Simulation summary

Task: estimate the r²SCAN+rVV10 result for the PbI$_2$/BiOBr vdW heterojunction.
Answer: binding energy 9.21 meV/Å², spacing 3.60 Å and interface dipole 0.00164 eV

Task: estimate the r²SCAN+rVV10 result for ZrS2 on HfS2.
Answer: binding energy 13.7 meV/Å², spacing 3.30 Å and interface dipole 0.0243 eV